According to GGA-PBEsol, diffusion of the interstitial H along the Σ5 (310)[001] symmetric tilt grain boundary in θ-CuAl2 (remark: not checked against measurements) has a segregation energy of the defect from the CuAl2 lattice interior (negative = trapped at the boundary) of 0.00 eV.